{"compound": "RbO", "space_group": "Immm, #71", "method": "DFT-r2SCAN", "hole effective mass (harmonic mean over directions) [m₀]": 2.691}
{"compound": "Ti2ZrN3", "space_group": "Immm, #71", "system": "(010) surface, 6.5 Å thick film", "method": "DFT-r2SCAN", "calculated band-gap energy [eV]": 0.00}
{"compound": "SnSi2Ge3", "space_group": "I-4m2, #119", "method": "GLLB-SC", "electron band mass [m₀]": 0.07}
{"compound": "NiSi2", "space_group": "Fm-3m, #225", "system": "(110) surface, 7.7 Å thick film", "method": "PET-OMat-S (machine-learned potential)", "γ_surf [J m⁻²]": 1.12}
{"compound": "AlGaIn2P3As", "space_group": "Cm, #8", "method": "DFT-PBE", "In–neighbour distance averaged over the 4 closest atoms [Å]": 2.566}
{"compound": "HfTi2CN2", "space_group": "Imm2, #44", "method": "DFT-PBEsol", "lattice constant a [Å]": 3.080, "b-axis length [Å]": 4.332, "c [Å]": 9.252, "ρ_calc [g/cm3]": 8.453, "average nearest-neighbor distance [Å]": 2.135, "closest atom–atom distance [Å]": 2.111}
{"compound": "ZrTa2C3", "space_group": "Pmmm", "system": "neutral C interstitial, 24-atom cell, from the pure elements", "method": "DFT-r2SCAN", "remark": "doubtful: it includes the strain energy of another functional's geometry", "formation enthalpy [eV]": 4.46}
{"compound": "In2TeSe", "space_group": "R3m, #160", "system": "2D sheet, 1 monolayer", "method": "r²SCAN+rVV10", "remark": "doubtful", "ionisation energy [eV]": 5.90}
{"compound": "SrMg2N2", "space_group": "P-3m1", "system": "(11-20) surface, 3.6 Å film", "method": "DFT-HSE06", "CBM depth below vacuum [eV]": 2.34}
{"compound": "Sc9B3In2Sn", "space_group": "P-3m1", "method": "PW91", "excess enthalpy over a mechanical mixture of Pm-3m Sc3BIn and Pm-3m Sc3BSn [meV atom⁻¹]": -3.438}
{"compound": "AlBSbAs", "space_group": "Pm, #6", "method": "DFT-r2SCAN", "mean atomic volume [Å^3/atom]": 20.9}
{"compound": "fcc Ag", "system": "Cd at a substitutional site, site fraction 1/27", "method": "PET-OMAD-S (machine-learned potential)", "substitution energy [eV]": -0.23}